Computed values

- GaBNP (P3m1), -3% biaxial strain in the (0001) plane: revPBE directionally averaged hole effective mass (harmonic mean) 0.398 m_0
- GeSiC2 (P-6m2), -2% uniaxial strain along [1-100]: PBE+D3 (remark: doubtful) directionally averaged hole effective mass (harmonic mean) 0.557 m_0
- TiSiC2 (P-4m2, tetragonal): DFT-r2SCAN directionally averaged hole effective mass (harmonic mean) 0.738 m_0
- SnOS (P213): DFT (LDA) (remark: doubtful: the gap is so narrow that the bands may be inverted) directionally averaged hole effective mass (harmonic mean) 1.292 m_0